Calculated properties

Within optB88-vdW on rev-vdW-DF2 geometries, an ordered monolayer of the thiol C12H26S (R-SH → RS* + ½ H2, R = dodecyl) on clean ZrN(100) surface (molecular coverage 3.18 nm⁻², 1 per periodic cell) (remark: not checked against measurements; noisy by about 0.05 eV) is found to have a WF of the uncoated surface of 2.70 eV.

An ordered alloy with Sb on 1 of 8 As sites in GaAs in F-43m (neutral Ga8As7Sb cell of symmetry F-43m, in tension along [111], other stresses relaxed) was studied in RPBE, where its Cauchy stress at 13.8% tensile strain equals 8.88 GPa, its Cauchy stress at 15% tensile strain equals 8.80 GPa, its Cauchy stress at 16.2% tensile strain equals 8.45 GPa and its Cauchy stress at 17.5% tensile strain equals 7.50 GPa.

the reaction Al(CH3CH(CH2)CH3)2(dmap)* → Al(CH3CH(CH2)CH3)2* + dmap* on Al/Cu-terminated θ-CuAl2(101) (dmap: 1-dimethylamino-2-propoxide) was studied in rev-vdW-DF2 (remark: this method puts whole depositions too far uphill), where its energy of reaction with all species adsorbed separately equals 0.05 eV.

Within optB86b-vdW on r²SCAN geometries, Zn on the Si site (Zn$_{\mathrm{Si}}$) in rhodium silicide in Pnma, #62 (chemical potentials bounded by the elemental phases or spontaneous vacancy formation, competing compounds not considered) (remark: not checked against measurements) is found to have a solution energy of Zn under Rh-rich conditions, relative to bulk Zn of -0.19 eV and a solution energy of Zn under Si-rich conditions, relative to bulk Zn of 1.37 eV.

Within HSE06-D3(BJ)//r²SCAN+rVV10, the reaction O-H* + B(NMe2)3 → O-B(NMe2)2* + HNMe2 (first ligand exchange) on hydroxylated α-Al2O3(0001), with 15.3 bridging OH per nm² (1.37 nm² cell) is found to have a calculated E$_{gap}$ (thin slab, incl. surface states, before reaction) of 5.65 eV, an E$_{HOMO}$ − E$_{vac}$ of the slab before the reaction step of -6.32 eV, a vacuum-aligned lowest empty level of the slab before the surface reaction of -0.67 eV, a calculated HOMO–LUMO gap of the thin slab at the TS (including surface states) of 4.38 eV, a calculated gap between the highest occupied and lowest unoccupied levels of the reacted thin slab (surface states included, any gaseous product removed) of 4.90 eV and a post-reaction HOMO level of the slab relative to E$_{vac}$ (any gaseous by-product removed) of -5.69 eV.

Within HSE06 hybrid DFT, Co on Ti's site in anatase TiO2 in I41/amd (net spin 4 μB at charge -1 and 3 μB at charge -2) is found to have a charge-state transition level (−/2−) referenced to the VBM of 2.32 eV and a charge-state transition level (−/2−) under the CBM of 1.36 eV.

Mo(CH$_{2}$CHCH$_{2}$)$_{4}$ adsorbed on Mo(110) with a precoverage of 9.1 CO nm⁻² (supercell area of 1.75 nm²) was studied in optB88-vdW//rev-vdW-DF2 (remark: the same calculation in rev-vdW-DF2 missed its lab check on clean surfaces; includes a transfer of charge that depends on the cell, and is probably overstated; it binds differently on the clean surface), where its weakening of adsorption relative to the clean surface (positive if weaker) equals 1.02 eV.

Bi on the Ta site (Bi$_{\mathrm{Ta}}$) in tantalum hemicarbide in P$\bar{3}$m1, #164 was studied in optB86b-vdW on r²SCAN geometries (remark: not checked against measurements), where its heat of solution of bismuth (references: bulk Bi and bulk Ta) equals 5.13 eV.

A Tc substitutional on Hf in monoclinic HfO2 (charge -2, spin 1/2, about C1 symmetry, nucleus: Tc with 6 O at 2.07 to 2.33 Å, part of the defect and with the most spin) was studied in DD-PBE0 on HSE06 geometries (remark: transition-metal guests' couplings missed their lab check; the orbital term is left out, and may be large), where its isotropic hyperfine coupling constant a$_{iso}$ of ⁹⁹Tc equals -370 MHz and its technetium-99 anisotropic hyperfine coupling b (A∥ = a + 2b) equals 98.1 MHz.

three-reactant thermal ALD of ruthenium on the Ru(0001) facet, with a RuH$_{2}$(PF$_{3}$)$_{4}$ dose, then a HI dose, then a H$_{2}$ dose (doses: 10 Pa for 2 s then 100 Pa for 10 s then 100 Pa for 10 s, with 5 s purges) was studied in a mean-field microkinetic model on r²SCAN+rVV10//rev-vdW-DF2 (worse than guessing on published processes) (remark: this model missed its lab check; no growth of Ru, with solid Ru2P favoured; that may be false, as this functional puts deposition too far uphill; not yet steady; a gap in growth may be false, as a full layer can jam in the model), where its net number of Ru atoms deposited per unit area per cycle at 300 °C equals 0.039 atoms/nm².

Within r²SCAN+rVV10, perovskite SrTiO$_{3}$ with 1 Sr replaced by Ca in a supercell of 8 formula units (σ = 0, SG P1, a$_{pc}$ ≤ b$_{pc}$ ≤ c$_{pc}$) (remark: not checked against measurements; the perovskite cell's tilts and polarity may come from its cation order) is found to have an avg. ∠M–X–M (X = anion linking MX₆ octahedra) of 169.6 °.

An O atom (bonded to 4 Zn; 2.99 Å from the defect) at an O vacancy holding two H (charge 0; as two H on metals; the missing O was bonded to 1 Ga and 3 Zn; nearest metals Ga at 1.8 Å, Zn at 2.1 Å, Zn at 2.2 Å, Zn at 3.1 Å and Zn at 3.2 Å) in amorphous Ga-Zn-O with Ga:Zn = 1:2 was studied in HSE06 on r²SCAN geometries (remark: such values missed their lab check; a learned potential made the glass; includes a lasting rearrangement of the glass), where its oxygen-17 quadrupolar coupling C_Q equals 1.38 MHz.

a single P adatom on the Mg(0001) surface was studied in RPBE (remark: the same calculation in r2SCAN+rVV10 missed its lab check on barriers), where its lowest-barrier direction's hop activation energy equals 0.177 eV.

A Mg–Si defect pair (Mg$_{\mathrm{Zr}}$–Si$_{\mathrm{Zr}}$) in m-zirconium dioxide (net charge -2 e) was studied in r2SCAN meta-GGA (remark: such values missed their lab check), where its O 1s E$_{B}$(defective) − E$_{B}$(pristine) in the initial-state picture for an atom 1.1 Å from the defect centre equals -0.34 eV, its O 1s E$_{B}$(defective) − E$_{B}$(pristine) in the initial-state picture for an atom 1.5 Å from the defect centre equals -0.33 eV, its O 1s binding energy shift from the defect-free crystal in the initial-state approximation, for one atom 2.5 Å from the defect centre (lower value of 2 site types at this distance) equals -0.86 eV, its initial-state chemical shift of the oxygen 1s binding energy, referenced to the perfect lattice, for the atom with the higher value of 2 distinct kinds lying 2.5 Å from the centre of the defect equals -0.57 eV, its O 1s E$_{B}$(defective) − E$_{B}$(pristine) in the initial-state picture for an atom 2.6 Å from the defect centre equals 0.13 eV and its O 1s binding energy shift from the defect-free crystal in the initial-state approximation, for one atom 2.8 Å from the defect centre (lower value of 2 site types at this distance) equals -0.62 eV.

the second transition state in the aqueous cleavage of the Si-O bond of Si-OH at a corner of the cube Si8O12, whose other corners bear H (a cluster model of SiO2) by OH⁻ (3 further explicit waters, etchant at 1 mol/L, associative path; at this point: Si-O breaks and H transfer) was studied in ωB97M-V/SMD//B3LYP-D4, where its Si-O Wiberg bond order (bond to the leaving group) equals 0.19, its q$_{IAO}$(central Si) equals 1.91 e and its partial charge on the leaving oxygen from intrinsic atomic orbital analysis equals -0.91 e.

Within PBEsol on HSE06 geometries, a Ca–Mg defect pair (Ca$_{\mathrm{Ga}}$–Mg$_{\mathrm{Ga}}$) in α-gallium(III) nitride (charge -1, spin 1/2, about Cs symmetry, nucleus: Mg with 4 N at 2.01 to 2.09 Å, part of the defect, 2.09 Å from the atom with the most spin) is found to have an e²qQ/h for ²⁵Mg of 8.88 MHz and a Voronoi spin population of the atom of 0.001 electrons.